First-principles data

Calculations on S substituting for Sc at the coincidence interface of Al₃Sc(111) with N-terminated wurtzite AlN(0001̄) (solute coverage 1 atom per 1.16 nm², 4:13 coincidence cell, 13.9° rotation, AlN strained 3.2% and 3.2%) with PBEsol (remark: the same calculation in r2SCAN missed its lab check; an idealized interface, with no sites tried inside the AlN; the conductor would break within itself first; the fracture surfaces are metastable) yield a Rice-Wang strengthening energy per solute atom (positive = strengthening, negative = embrittling), solute remaining on the Al₃Sc surface of -1.13 eV.

With HSE06, we obtain for Pt_{Si} in zircon (ZrSiO₄) (each chemical potential set to the energy per atom of the pure element) (remark: a hybrid suits this metal reservoir poorly; not checked against measurements) an energy of formation for net charge -2 with the electron chemical potential at the VBM of 17.98 eV, an energy of formation for net charge -3 with the electron chemical potential at the VBM of 22.95 eV and an energy of formation for net charge -4 with the electron chemical potential at the VBM of 27.94 eV.

Calculations on the C_{Al}–Mg_{Al} pair in corundum (aluminum(III) oxide) (charge +3, C1 symmetry, local vibrational mode: the 3rd highest of 3, mostly of atoms other than the defect's C) with RPBE at r²SCAN's lattice (remark: its lab check passed, but had no case like this; the ground state's spin is unsure) yield a harmonic wavenumber ν̃ of 1037 cm⁻¹.

With r2SCAN, we obtain for an O atom (bonded to 1 In and 3 Zn; 3.58 Å from the defect) at an O vacancy with one H 3.4 Å away (charge -1; as H on metal; the missing O was bonded to 3 In and 1 Zn; the metals nearest to the vacant site are In at 1.7 Å, Zn at 2.0 Å, Zn at 2.2 Å, Zn at 2.7 Å and Zn at 3.0 Å) in a-In-Zn-O (cation ratio In:Zn = 1:3) (remark: such values missed their lab check; a learned potential made the glass; it may ionize in a larger cell; metals trap two of the electrons, and in HSE06 such forms are almost never as stable as charge +1; the sign means little, as η is near 1) a ¹⁷O C_Q of 4.13 MHz and an EFG tensor asymmetry of 0.97.

With RPBE//r²SCAN+rVV10, we obtain for the reaction CBr4(g) → CBr3* + Br* (dissociative adsorption) at the two atoms of one dimer (bare As and bare As) on GaAs(001)-β2(2×4), clean (dimer of the uppermost layer, lateral cell area of 2.55 nm²) (remark: not checked against measurements) an energy change on going from the separated reactants to the product of 0.15 eV.

Calculations on the Mg_{Ga}–Liᵢ pair in gallium mononitride (charge 0, atom: Mg with 4 N at 1.96 to 2.11 Å and 1 Li at 2.30 Å, part of the defect) with r2SCAN yield a net Bader charge on Mg in the ground state of 1.61 e.

With ωB97M-V/SMD//B3LYP-D4, we obtain for the transition state in the aqueous cleavage of the Zn-O bond of Zn(OH)(H2O)2-OZn(OH)(H2O)2 (a cluster model of an oxide of In, Ga, Zn or Sn, such as IGZO or ITO) by acid hydrolysis with H3O⁺ (3 further explicit waters, etchant at 1 mol/L, hydrolysis; at this point: Zn-O breaks) a Wiberg bond index (WBI) for the Zn-O bond to the departing group of 0.04.

Calculations on acetic acid adsorbed on Si(111), with one OH on each top Si atom (coverage 0.87 per nm², intact) with ωB97M-V//r²SCAN+rVV10 (remark: not checked against measurements; an idealized termination) yield an E_ad (negative values indicate attraction to the surface) of -0.77 eV.

With r²SCAN+rVV10, we obtain for an antiparallel bilayer of CdI2-type CaBr2 with its upper layer shifted 5/12 of the cell's long diagonal from AbC CbA stacking (sites lettered from the bottom, anions in capitals, AbC AcB is at 1/3) (remark: not checked against measurements) an energy difference relative to the AbC AcB stacking configuration of 8.87 meV per unit cell, a vertical separation between the closest atomic planes of neighboring layers of 3.240 Å and a dipole potential step (upper vacuum relative to lower vacuum) of -23.4 mV.

With PBEsol, we obtain for the band of the up-and-down vibration of H bonded to three Ru (16 modes per cell) on Ru(0001), with a full layer of H in fcc hollows (lateral cell size 1.0 nm²) (remark: not checked against measurements) an out-of-plane IR intensity per cell of 0.3 km/mol.

Calculations on N on O's site near the interface of Al2O3 on Al0.25Ga0.75N(0001) (4.7 Å into the amorphous Al2O3 from interface 1, the Ga face, (0001), of Al0.25Ga0.75N against Al2O3, at a site bonded to 3 Al) with HISS (remark: one site in one model; shallow levels aren't counted; includes a wider rearrangement of the stack) yield a stable charge state q at E_F = E_V (Al₀.₂₅Ga₀.₇₅N) of 2 e and an equilibrium charge state with E_F at the conduction band edge of Al₀.₂₅Ga₀.₇₅N of -1 e.

With HSE06 on r²SCAN geometries, we obtain for a Ga atom (bonded to 4 O; 3.95 Å from the defect) at an O vacancy with one H 2.6 Å away (charge -1; as H on metal; the missing O was bonded to 2 In and 2 Zn; the metals nearest to the vacant site are Zn at 1.6 Å, In at 1.9 Å, In at 2.1 Å, Zn at 2.5 Å and Zn at 3.5 Å) in amorphous indium gallium zinc oxide with an atomic ratio of In:Ga:Zn = 2:1:1 (remark: such values missed their lab check; a learned potential made the glass; metals trap two of the electrons, and in HSE06 such forms are almost never as stable as charge +1) a ⁷¹Ga NMR quadrupolar coupling parameter C_Q of 18.1 MHz.

With r2SCAN, we obtain for a periodically ordered alloy containing 1 Cr_Cu per 16 Cu lattice sites in copper [Fm3̄m] (neutral Cu₁₅Cr cell with Im-3m symmetry, [110] tension, lateral contraction and shears free to relax) a lateral strain in the [001] direction at 1% elongation of -0.8 %, a lateral strain in the [001] direction at 2.5% elongation of -2.1 %, a lateral strain in the [001] direction at 5% elongation of -4.5 %, a lateral strain in the [001] direction at 6.2% elongation of -5.8 %, a lateral strain in the [001] direction at 7.5% elongation of -7.2 % and a lateral strain in the [001] direction at 8.1% elongation of -7.9 %.

With r²SCAN+rVV10, we obtain for the etch step (*N)2(*NH)Si(SH) + HF(g) + H2O(g) → (*N)2SiF(SH) + *NH2 + H2O(g) (HF breaking the Si-N back bond (to *NH), with H2O as the proton's relay) on β-Si₃N₄(0001) with 6.0 × 10¹⁴ NH₂/cm² and 6.0 × 10¹⁴ NH/cm² (periodic slab with a lateral area of 1.50 nm²) (remark: not checked against measurements; other bonds change too) a reaction energy from separated reactants to separated products at the most favorable site found of 1.20 eV.

Calculations on the surface dissociation step AlHF₂* + * → AlHF* + F* on Al/Ru-terminated RuAl(110) with r²SCAN+rVV10//rev-vdW-DF2 (remark: the same calculation in rev-vdW-DF2 missed its lab check; the slab's lower magnetic state isn't used; the top lies below the separated reactants or products) yield a transition-state energy relative to the adsorbed reactant of 0.44 eV and an E_TS relative to the gas-phase reactant of -2.63 eV.

Calculations on an O atom (neighbours Ga at 1.84 Å (which has 4 O), Ga at 1.90 Å (5 O), Ga at 2.01 Å (5 O)) in Ga₂O₃ in the amorphous phase (quenched sample no. 7, free of defects, convolved with a 1 eV broadening function, energies calibrated on the observed peak of ZnO) with r²SCAN with half a core hole (remark: not checked against measurements; a learned potential made the glass) yield a cross section at the 1st of 4 maxima in the O K-edge NEXAFS spectrum of 0.98 Mb, an O K-edge XAS intensity at the top of peak 2 of 4 (as a cross section) of 0.82 Mb, an O K-edge absorption cross section at the 3rd of 4 peaks of 1.13 Mb and an O K-edge XAS intensity at the top of peak 4 of 4 (as a cross section) of 0.63 Mb.